Q: What does GGA-PBEsol give for LaAg2Cd2 (I4/mmm)?
A: The mean atomic volume is 23.2 Å^3/atom.

Task: estimate the r²SCAN result for Pt4CuZn3 (I4/mmm) (+3% biaxial strain in the (110) plane).
Answer: mean atomic volume 14.5 Å^3/atom

Q: What does GGA-PBEsol give for LuMn6Se8 (Fm-3m) (+1% uniaxial strain along [111]) (remark: not the ground state)?
A: The mean atomic volume is 28.1 Å^3/atom.

Q: What does GGA-PBEsol give for Ti2Pt2InSb (I-42d) (biaxial ε_∥ = +2.4%, (001) plane)?
A: The mean atomic volume is 19.9 Å^3/atom.